First-principles data

Q: What does r2SCAN meta-GGA give for S substituting for Cu at the coincidence interface of Al-terminated θ-CuAl2(001) with Ti(0001) (one impurity atom per 1.08 nm², near-coincidence match of 3:15 surface cells, in-plane rotation 15°, misfit accommodated by straining the titanium 0.1% and -3.6%) (remark: not checked against measurements; an idealized interface, with no sites tried inside the Ti; the partner has distorted; the host has moments that may be an artifact; the interface was relaxed in a higher electronic state; the solute relaxes over 1 Å off that site)?
A: The segregation energy from its most stable form, off the lattice sites beside an empty Cu site, in bulk CuAl2 (negative if bound) (most stable site) is -2.33 eV.

Q: What does r2SCAN-D4//ωB97X-D3(BJ) give for the gas-phase protolysis Pt(CH3)3Cp + N2H4 → Pt(NH2NH)(CH3)2Cp + CH4 (remark: the same calculation in ωB97M-V missed its lab check on activation energies)?
A: The activation enthalpy at 298 K (from separated reactants, singlet path) is 144.3 kJ/mol.